First-principles data

Crystal & Space group & Theory & Result \\
\hline
HfMoN2 & No. 187 & PBEsol & enthalpy of formation -1.1 eV/atom \\
SnGeTeSe & Pm & LDA & average volume per atom 26 Å³/atom \\